First-principles data

compound	functional	result
I4/mmm In(001) on I4/mmm Ca2ZnN2(001)	r2SCAN+rVV10	d$_{min}$ (film–substrate) 2.50 angstrom; interfacial dipole energy 2.44 eV
orthorhombic PtSi(011)/trigonal B$_2$O$_3$(01$\bar{1}$1) junction	r2SCAN+rVV10	d$_{min}$ (film–substrate) 1.67 angstrom; interfacial dipole energy 0.936 eV
rhombohedral LaAlO$_3$(01$\bar{1}$2)/cubic AgCl(100) junction	r2SCAN+rVV10	d$_{min}$ (film–substrate) 2.40 angstrom
rhombohedral Pt$_3$Te$_4$(0001)/trigonal SrSb$_2$O$_6$(10$\bar{1}$1) junction	r2SCAN+rVV10	d$_{min}$ (film–substrate) 2.97 angstrom; interfacial dipole energy -0.617 eV
P63/mmc C(0001) on Fm-3m Rb2S(110), fit 3	r2SCAN+rVV10	d$_{min}$ (film–substrate) 3.38 angstrom; interfacial dipole energy 0.948 eV
1T-PtTe$_2$(0001)/hexagonal SrAs(10$\bar{1}$0) junction	r2SCAN+rVV10	d$_{min}$ (film–substrate) 2.95 angstrom; interfacial dipole energy 1.70 eV
α-Li$_2$O(111)/trigonal SiO$_2$(10$\bar{1}$0) junction	r2SCAN+rVV10	d$_{min}$ (film–substrate) 1.61 angstrom
orthorhombic Cu$_2$GeTe$_3$(010)/monoclinic SrSiO$_3$(100) junction, fit 2	r2SCAN+rVV10	d$_{min}$ (film–substrate) 1.92 angstrom; interfacial dipole energy 1.44 eV